Formula, Symmetry, Method, Result
Ba2Zr7O16, R-3, r2SCAN, elastic compliance sum S11 + S12 at 0 K 3.12 1/TPa; S13 at 0 K -1.14 1/TPa; S33 at 0 K 3.81 1/TPa
L10 NiCu, P4/mmm, r2SCAN, elastic compliance sum S11 + S12 at 0 K 6.48 1/TPa; S13 at 0 K -4.66 1/TPa; S33 at 0 K 11.1 1/TPa
YMn2Ge2, I4/mmm, r2SCAN, elastic compliance sum S11 + S12 at 0 K 6.02 1/TPa; S13 at 0 K -1.95 1/TPa; S33 at 0 K 7.82 1/TPa
CaSc2O4, Pnma, r2SCAN, S11 at 0 K 4.84 1/TPa; S22 at 0 K 3.26 1/TPa; S33 at 0 K 3.99 1/TPa; S12 at 0 K -0.74 1/TPa; S13 at 0 K -1.24 1/TPa; S23 at 0 K -0.78 1/TPa
CoNi4, R-3m, r2SCAN, elastic compliance sum S11 + S12 at 0 K 2.11 1/TPa; S13 at 0 K -0.58 1/TPa; S33 at 0 K 2.79 1/TPa
Ir3Si, I4/mcm, r2SCAN, elastic compliance sum S11 + S12 at 0 K 2.04 1/TPa; S13 at 0 K -0.89 1/TPa; S33 at 0 K 2.63 1/TPa
SrTa4O11, P6322, r2SCAN, elastic compliance sum S11 + S12 at 0 K 2.93 1/TPa; S13 at 0 K -0.87 1/TPa; S33 at 0 K 3.04 1/TPa
BaLa2O4, Pnma, r2SCAN, S11 at 0 K 11.8 1/TPa; S22 at 0 K 6.97 1/TPa; S33 at 0 K 8.73 1/TPa; S12 at 0 K -3.14 1/TPa; S13 at 0 K -1.81 1/TPa; S23 at 0 K -2.75 1/TPa
Ta3W, Immm, r2SCAN, S11 at 0 K 4.63 1/TPa; S22 at 0 K 5.01 1/TPa; S33 at 0 K 4.30 1/TPa; S12 at 0 K -1.88 1/TPa; S13 at 0 K -1.28 1/TPa; S23 at 0 K -1.58 1/TPa
MnCoGe, Pnma, r2SCAN, S11 at 0 K 8.37 1/TPa; S22 at 0 K 7.56 1/TPa; S33 at 0 K 7.11 1/TPa; S12 at 0 K -1.19 1/TPa; S13 at 0 K -2.76 1/TPa; S23 at 0 K -3.84 1/TPa
ordered BeTe0.5Se0.5, I-42d, r2SCAN, elastic compliance sum S11 + S12 at 0 K 8.10 1/TPa; S13 at 0 K -3.08 1/TPa; S33 at 0 K 11.2 1/TPa
L10 FeNi, -, r2SCAN, elastic compliance sum S11 + S12 at 0 K 4.12 1/TPa; S13 at 0 K -2.15 1/TPa; S33 at 0 K 5.65 1/TPa
1T-platinum disulphide, -, r2SCAN+rVV10, elastic compliance sum S11 + S12 at 0 K 4.72 1/TPa; S13 at 0 K -5.47 1/TPa; S33 at 0 K 56.6 1/TPa
NbGe2, P6222, r2SCAN, elastic compliance sum S11 + S12 at 0 K 3.06 1/TPa; S13 at 0 K -0.57 1/TPa; S33 at 0 K 2.78 1/TPa
La4MnOSe6, P63mc, r2SCAN, elastic compliance sum S11 + S12 at 0 K 7.83 1/TPa; S13 at 0 K -2.86 1/TPa; S33 at 0 K 10.8 1/TPa
BaAu2S2, I41/amd, r2SCAN+rVV10, elastic compliance sum S11 + S12 at 0 K 15.4 1/TPa; S13 at 0 K -4.46 1/TPa; S33 at 0 K 12.0 1/TPa
stannite copper zinc tin sulphide, -, r2SCAN, elastic compliance sum S11 + S12 at 0 K 11.2 1/TPa; S13 at 0 K -6.88 1/TPa; S33 at 0 K 18.3 1/TPa
perovskite GdTiO3, -, r2SCAN+U, S11 at 0 K 6.55 1/TPa; S22 at 0 K 5.57 1/TPa; S33 at 0 K 5.34 1/TPa; S12 at 0 K -2.59 1/TPa; S13 at 0 K -2.59 1/TPa; S23 at 0 K -0.80 1/TPa
TaPd, P4/nmm, r2SCAN, elastic compliance sum S11 + S12 at 0 K 3.41 1/TPa; S13 at 0 K -2.02 1/TPa; S33 at 0 K 5.84 1/TPa
iron diarsenide, Pnnm, r2SCAN, S11 at 0 K 3.47 1/TPa; S22 at 0 K 2.88 1/TPa; S33 at 0 K 4.38 1/TPa; S12 at 0 K -0.53 1/TPa; S13 at 0 K -1.25 1/TPa; S23 at 0 K -0.16 1/TPa
chalcopyrite GaSb0.5As0.5, -, r2SCAN+rVV10, elastic compliance sum S11 + S12 at 0 K 9.44 1/TPa; S13 at 0 K -4.21 1/TPa; S33 at 0 K 13.7 1/TPa
bismuth indate, Pnma, r2SCAN, S11 at 0 K 6.18 1/TPa; S22 at 0 K 7.83 1/TPa; S33 at 0 K 6.55 1/TPa; S12 at 0 K -2.58 1/TPa; S13 at 0 K -1.62 1/TPa; S23 at 0 K -2.62 1/TPa